Computed values

DFT-r2SCAN run on SrTaO2N [Pmn21] finished: energy spacing of the two uppermost valence bands = 0.00 eV
DFT-r2SCAN run on Rb₃IO₄ [Imm2] finished: energy spacing of the two uppermost valence bands = 0.50 eV
r2SCAN+rVV10 run on SrBi₂S₄ [Cmcm] finished: energy spacing of the two uppermost valence bands = 0.09 eV
DFT-r2SCAN run on Tb₃Au₃Sb₄ [I-43d] finished: energy spacing of the two uppermost valence bands = 0.00 eV
DFT-r2SCAN run on CaGa₂Se₄ [Fddd] finished: energy spacing of the two uppermost valence bands = 0.00 eV
r2SCAN+rVV10 run on ZrF₄·3H₂O [P-1] finished: energy spacing of the two uppermost valence bands = 0.08 eV
r2SCAN+rVV10 run on Cs2Cu2HfTe4 [C222] finished: energy spacing of the two uppermost valence bands = 0.31 eV
DFT-r2SCAN run on Tl₂ThU₃O₁₂ [R-3m] finished: energy spacing of the two uppermost valence bands = 0.00 eV
r2SCAN+rVV10 run on Rb₂AgCaCl₅ [Cmc2₁] finished: energy spacing of the two uppermost valence bands = 0.00 eV
r2SCAN+rVV10 run on Ba6Te2Se3S [C2/m] finished: energy spacing of the two uppermost valence bands = 0.02 eV
r2SCAN+rVV10 run on CsLi2BrCl2 [Cmcm] finished: energy spacing of the two uppermost valence bands = 0.07 eV
r2SCAN+rVV10 run on Ba₂AlGeP [P2₁/m] finished: energy spacing of the two uppermost valence bands = 0.37 eV